Calculated properties

YCu3Te3 (space group #148), wavelength: 160 by HSE06 hybrid DFT => refractive index at 160 nm on HSE06's bands 1.55, birefringence at 160 nm on HSE06's bands 0.135